PbPdF4 (space group I4/mcm, #140), Vac_Pd (q = 0) center, 24-site supercell; DSH; computed largest energy gap near the Fermi level 4.153 eV; computed highest occupied to lowest unoccupied eigenvalue gap 4.153 eV
Ca4Mg (space group P-421c, #114); SevenNet-l3i5 (machine-learned potential); Hill shear modulus 10.47 GPa; VRH Young's modulus 25.81 GPa; C11 29.59 GPa; C12 7.45 GPa; C13 10.11 GPa; C33 30.53 GPa
Ti3GaC (space group P4/mbm, #127); DFT-HSE06; computed band gap Eg 0.0 eV
Mg2Au3Bi (space group P4/mmm), (110) surface, 9.4 Å film; DFT-HSE06; electron work function 4.1 eV
ScZr4N5, (110) thin film, parent-cubic {210} orientation, thickness of about 10 Å, with replacement of the outermost nitrogen by carbon; rev-vdW-DF2; electron work function 3.4 eV
(100)-oriented SrAu2Al2 surface (space group P4/nmm, #129), thickness t = 8.9 Å; DFT-PBEsol; surface formation energy 1.0 J/m^2
YBiV2O8 (space group I-4m2, #119), H_O center (site 2 of 2), x_H = 4.17%; DFT-r2SCAN; computed highest occupied to lowest unoccupied eigenvalue gap 0.875 eV
Sc2Pd2Pb (space group P4/mbm, #127); DFT-r2SCAN; volume per atom 19 Å³ per atom
Hf6ZrC3N4 (space group C2/m, #12), Vac_Hf (q = 0) center (next to 6 C), 42-site supercell; AM05; density of states within about 0.4 eV of the Fermi energy 0.254 states/eV per atom
(010)-oriented SrYAuSe3 surface (space group P21/m, #11), thickness t = 6.1 Å; HSE12; conduction band minimum below the vacuum level 3.0 eV
(10-10)-oriented Mg2RhSi surface (space group P63/mmc, #194), thickness t = 10.8 Å; DFT-HSE06; electron work function 3.6 eV
(100)-oriented Sc2Zn2Sn surface (space group P4/mbm, #127), thickness t = 6.8 Å; DFT-r2SCAN; electron work function 3.5 eV